N(Al)2(Ga) dangling-bond defect near the interfaces of Si3N4 with the polar faces of Al0.25Ga0.75N, 0.8 Å into the Al0.25Ga0.75N from interface 2, the N face, (000-1), of Al0.25Ga0.75N against Si3N4, total charge 0, reaction: N-H + H′2 → N-H′ + HH′; HSE06 (remark: one path at one site in one model; an end point may not be fully relaxed; more than one step, with one saddle converged; not checked against measurements); forward reaction barrier: 0.93 eV
the aqueous equilibrium [Zn(H2O)6]²⁺ + HPO4²⁻ ⇌ [Zn(HPO4)(H2O)5] + H2O, ligand, in any protonation state: phosphate; PBE0-D3(BJ)/SMD//B3LYP-D4 with no outer waters (remark: the same calculation in ωB97M-V/SMD missed its lab check; the method's mean absolute error on like measurements is 8.8 log units); log stability constant (log₁₀ K) at 25 °C: 13.7
the gas-phase reaction AlH2(dmap) → AlH2(CH3NCH2CH(CH3)O) + CH3, dmap: 1-dimethylamino-2-propoxide; a collision-limit estimate on CCSD(T)//PBE0-D3(BJ) with Lindemann falloff (remark: not checked against measurements); log k upper limit (base 10, k in s⁻¹) at 300 °C and 100 Pa N2: -10.4
rutile ZnF2 (P42/mnm); r2SCAN+rVV10//rev-vdW-DF2 (remark: not checked against measurements); enthalpy of formation: -2.62 eV/atom; vs experiment: formation enthalpy -764.4 kJ/mol (298 K, fluorine bomb calorimetry)
(111)-oriented bixbyite In2O3 with a clean surface, reaction In* + Hdmae(g) → In(dmae)* + H* (on O) (dmae = 2-dimethylaminoethoxide) at a top In atom (originally bonded to 5 O), 1.78 nm² cell; r2SCAN+rVV10 (remark: not checked against measurements); energy of reaction for ligand uptake: -2.48 eV
CNH on Al/Ir-terminated IrAl(110); optB88-vdW//rev-vdW-DF2 (remark: the same calculation in rev-vdW-DF2 missed its lab check); formation energy E_f with respect to gaseous CH4, NH3 and H2: 1.48 eV
clean Ir(111), ordered monolayer of the phosphonic acid C12H27O3P (R-PO(OH)2 → RPO3H* + ½ H2, R = dodecyl), 3.93 molecules per nm², 1 per cell; optB88-vdW on rev-vdW-DF2 geometries (remark: this kind of calculation missed its lab check; such changes were mostly too negative; noisy by about 0.05 eV); change in work function after coating (Δφ): -2.03 eV
SiH3 adsorbed on the Ti-precovered Si-terminated C54-TiSi2(111) surface (17.6 Ti/nm²), 1.36 nm² cell; RPBE//rev-vdW-DF2 (remark: the same calculation in rev-vdW-DF2 missed its lab check on clean surfaces; the program warned about an electronic state; an adsorbed state may be short-lived); energy of formation from SiH4(g) and H2(g): -1.54 eV; change in adsorption energy relative to the clean surface (positive = weaker binding): -1.57 eV
fluorine interstitial (F_i) in low-density amorphous InGaZnO4, density 4.75 g/cc, charge -1, as a fluoride ion, with F bonded to In at 2.16 Å, In at 2.24 Å; r2SCAN (remark: a learned potential made the glass); highest harmonic wavenumber of the defect with the host atoms frozen: 338 cm^-1; Bader charge of that F: -0.78 e
quartz-type germania, complex formed by a nitrogen atom occupying an oxygen lattice site and a missing oxygen atom, in the lowest form on its migration path; r2SCAN (remark: a rival form or path lies close; depends on the cell's size; not checked against measurements); ΔV_rel (q = -1, EF = EV): -9.7 Å3; charge-state -1 relaxation volume, Fermi level pinned to the conduction band edge: -16.3 Å3
orthorhombic La3B2N4 (Immm), r2SCAN structure, axes a < b < c; PBEsol + Boltzmann transport with a constant mean free path (remark: not checked against measurements); orbital MR (B ⊥ I, Bλ = 100 T nm, three-axis average): 0.41 %; orbital MR (B ⊥ I, Bλ = 1000 T nm, three-axis average): 15 %; longitudinal orbital MR ratio [ρ(B) − ρ(0)]/ρ(0) at Bℓ = 100 T nm, three-axis mean: 0.081 %; longitudinal orbital MR ratio [ρ(B) − ρ(0)]/ρ(0) at Bℓ = 1000 T nm, three-axis mean: 4.5 %
the aqueous oxidation of the Si-Si bond of SiH(SiH3)2-SiH3 (a cluster model of silicon) by HO2⁻, 3 further explicit waters, etchant at 1 mol/L, multistep oxidation; LC-ωPBE-D3(BJ)/SMD//B3LYP-D4 (remark: this method missed its lab check); ΔGRC relative to isolated reactants (T = 25 °C): 27.2 kJ/mol; relative Gibbs energy of TS1 (Si-O formation, 25 °C, separated reactants taken as zero): 35.2 kJ/mol; G(intermediate) − G(separated reactants) with the bond still intact at 25 °C: 20.8 kJ/mol; ΔG(25 °C) for separated reactants → TS2 (Si–Si and O–O cleavage with Si–O formation and H transfer): 62.6 kJ/mol; ΔG of the product complex vs. separated reactants (25 °C): -470.0 kJ/mol
m-phase ZrO2 (P21/c) containing lutetium at 12.5% and tantalum at 12.5% of all cations, stress-free, one quasi-random Zr24Lu4Ta4O64 cell; r2SCAN+rVV10; effective coordination number around O: 3.4; average bond length of O: 2.134 Å
amorphous InGaZnO_x (In/Ga/Zn molar ratio 1/1/2), O atom (bonded to 1 In, 1 Ga and 1 Zn; 2.80 Å from the defect) at an O vacancy (charge 0; the missing O was bonded to 1 Ga and 3 Zn; nearest metals Ga at 1.4 Å, Zn at 1.7 Å, Zn at 2.0 Å, Zn at 2.2 Å and In at 2.9 Å); r2SCAN (remark: such values missed their lab check; a learned potential made the glass); ¹⁷O QCC (C_Q): 4.76 MHz; asymmetry parameter η of the electric field gradient tensor: 0.55
Ga2O3 in the amorphous state, O atom (bonded to 3 Ga; 2.55 Å from the defect) (the lower in coupling of 2 such) at an O vacancy holding one H (charge -1; as H on metal; the missing O was bonded to 3 Ga; nearest metals Ga at 1.6 Å, Ga at 1.9 Å, Ga at 2.4 Å, Ga at 3.2 Å and Ga at 3.5 Å); LAK on r2SCAN geometries (remark: such values missed their lab check; a learned potential made the glass; metals trap two of the electrons, and in HSE06 such forms are almost never as stable as charge +1); ¹⁷O QCC (C_Q): 5.59 MHz
Σ7 (111) twist grain boundary in rock-salt MgO; r2SCAN (remark: not checked against measurements); grain boundary energy: 1.494 J m⁻²; excess volume normalized by grain boundary area: 0.20 Å
reaction GaH2(NH3)(g) + e⁻ → GaH2⁻(g) + NH3(g); PBE0-D3(BJ)//ωB97X-D3(BJ) (remark: not checked against measurements); 0 K thermochemical limit for the reaction: -0.40 eV
the aqueous cleavage of the Si-C bond of SiF3-CH3 (a cluster model of a low-k organosilicate) by acid hydrolysis with H3O⁺, 3 further explicit waters, etchant at 1 mol/L, associative path; LC-ωPBE-D3(BJ)/SMD//B3LYP-D4 (remark: this method missed its lab check; in ωB97M-V/SMD it lies below a neighboring minimum, so is no barrier from that side; probably too high, as the hydronium must stay beside the bond); relative Gibbs energy of TS3 (Si-O scission, 25 °C, separated reactants = 0): 99.9 kJ/mol
interstitial O at the coincidence interface of B20 CoSi(001) with two sheets of graphene, one solute atom per 0.77 nm², matched at 4:15 surface cells, rotated by 15°, graphene strained by 0.8% and -3%; r2SCAN+rVV10 (remark: the same calculation in r2SCAN missed its lab check; an idealized interface, with no sites tried inside the graphene; may not be fully relaxed; the host has moments that may be an artifact; the interface was relaxed in a higher electronic state); Rice-Wang work-of-separation change ΔW_sep per segregated atom ending up on the exposed graphene (positive if strengthening): 3.83 eV; change in the work of separation per area (solute on the graphene fracture surface): 0.80 J/m²
borophosphosilicate glass (BPSG) with 3 B and 2 P atoms per 14 Si atoms (Si28B6P4O75 cell), reaction B-O + H2 → B-H + H-O of one molecule with one B-O bond, at one 1.37 Å bond picked for a low transition state, with the attacked B bonded to 3 O, and the leaving O to 1 B and 1 Si at an angle of 129° to the bond; rev-vdW-DF2 on r2SCAN+rVV10 geometries (remark: barely checked against measurements; the glass is a bond-switching model; probably about 0.2 eV too low, to judge by coupled cluster on molecules; the highest of 2 saddles); E(TS) − E(free molecule) − E(empty glass): 1.76 eV; ΔE‡ relative to the molecule's lowest minimum beside the bond: 1.29 eV
tetragonal Hf0.5Zr0.5O2 (P42/nmc) with cation sites 6.25% occupied by W and 3.12% vacant as charge compensation, stress-free, one quasi-random Zr15Hf14W2O64 cell; PBEsol (remark: the same calculation in r2SCAN+rVV10 missed its lab check; the tetragonal cell is distorted, and is tetragonal only on average); energy difference from the polar Pca2_1 phase, E − E(Pca2_1): 16.2 meV per formula unit
Pd/Si-terminated Fe2P-type Pd2Si(0001) with one adsorbed C atom per cell, cut with its top layer 1.75 Å above the next (Pd/Si) layer, termination variant 1, 145 Å² surface cell; r2SCAN + Boltzmann transport (remark: this method missed its lab check on pure metals); degree of diffuse electron scattering, 1 - p (0 when purely specular): 0.618; thickness-normalised excess resistivity Δρ·d for one surface of a thick film: 30.83 μΩ cm nm; cross section for diffuse scattering per defect: 80.8 Å²; ρt (defective) − ρt (clean), scaled to an areal defect density of 1 nm⁻²: 40.32 μΩ cm nm
breakdown of COH already adsorbed on copper (111) into OH* and adsorbed C; harmonic transition-state theory on optB88-vdW//rev-vdW-DF2 (remark: the same calculation in rev-vdW-DF2 missed its lab check on barriers; a lower minimum than the products' lies just after the saddle); log10 of the backward rate constant in site⁻¹ s⁻¹ at 300 °C and unit coverages: 3.4
the first transition state in the aqueous cleavage of the Sn-O bond of Sn(CH3)(OH)2-OSn(OH)2CH3 (a cluster model of a tin-oxo resist) by HO2⁻ (keeping its O-O bond), 3 further explicit waters, etchant at 1 mol/L, a path on which the metal first binds the new group; at this point: Sn-O forms; B3LYP-D4/C-PCM; d(Sn–O) for the bond to the leaving group: 1.987 Å; imaginary frequency magnitude: 61 cm^-1; d(Sn–O) of the forming bond: 3.474 Å; entering group–reaction centre–leaving group angle: 87 deg
gas-phase dissociative ionization e⁻ + Sn(OMe)4 → Sn(OMe)3 + OCH3⁺ (rearranged) + 2 e⁻; B2GP-PLYP-D3(BJ)//ωB97X-D3(BJ) (remark: not checked against measurements); 0 K thermochemical limit for the reaction: 10.28 eV
initially clean a-HfO2 after O → 2 Cl exchange at 5.0 O sites per nm², 1.20 nm² cell; r2SCAN+rVV10 (remark: a rebuilt layer, which a real surface needn't reach; one patch of a glass that a learned potential made); HOMO level of the slab's upper half relative to vacuum: -8.31 eV; conduction band edge of the slab's upper half on the absolute (vacuum) scale: -4.24 eV
one Ta atom on free-standing monolayer h-BN with a 21.8° tilt boundary of pentagons and heptagons, with B-B bonds; HSE06+rVV10 on r2SCAN+rVV10 geometries (remark: the same calculation in r2SCAN+rVV10 missed its lab check); E_sheet + E_free atom − E_sheet+atom at the most stable site: 1.60 eV; energy at the top of the pass-through barrier, relative to the atom far from the sheet: 0.37 eV; energy at the global minimum site vs. adatom on the pristine sheet: -0.92 eV; energy of the penetration transition state referenced to the adatom on the pristine sheet: 1.06 eV
clean Mo(110), bis(tert-butylimido)bis(dimethylamido)molybdenum adsorbed on a full inhibitor layer of aniline (bound by aniline → C6H6N* + ½ H2; 2.6 per nm²), 1.54 nm² cell; optB88-vdW//r2SCAN+rVV10 (remark: not checked against measurements); energy of molecular adsorption, with negative values meaning bound: -1.09 eV
gas-phase reaction SeH(NHMe) → Se + MeNH2; CCSD(T)//PBE0-D3(BJ) (remark: not checked against measurements); heat of reaction at 298 K (ΔH, negative if exothermic): 114.8 kJ/mol
hydrogenated amorphous carbon (a-C:H) with 36% H (modelled as C96H54), one CH4 molecule, at one cell's bottleneck, in a ring of 28 C atoms, centred 1.35 Å from the nearest atom of the undisturbed glass, closest contact H to H 1.75 Å, at the transition state; r2SCAN+rVV10 (remark: the glass is a bond-switching model); net Bader charge on the molecule: 0.01 e; maximum intramolecular bond length d_max: 1.087 Å; maximum host-atom displacement: 1.02 Å; glass deformation energy E_def: 1.19 eV
the aqueous conversion of [Y(NH2OH)(H2O)7]³⁺ (square antiprismatic, singlet, ligand bound by 1 O on N, protonated at amine N) to [Y(NH2OH)(H2O)8]³⁺ (tricapped trigonal prismatic, singlet, ligand bound by 1 O on N, protonated at amine N), balanced by liquid water; ligand, in any protonation state: hydroxylamine; ωB97M-V/SMD//B3LYP-D4 with 12 explicit outer waters and a learned potential's vibrations (remark: not checked against measurements; unsure by about 10 kJ/mol); standard Gibbs energy change at 25 °C: 12.0 kJ/mol
low quartz (silicon dioxide), complex formed by a boron atom occupying a silicon lattice site and sodium at an interstitial site, charge +1, C1 symmetry, local vibrational mode: the highest of 4; PBEsol at r2SCAN's lattice (remark: its lab check passed, but had no case like this); harmonic wavenumber: 1360 cm^-1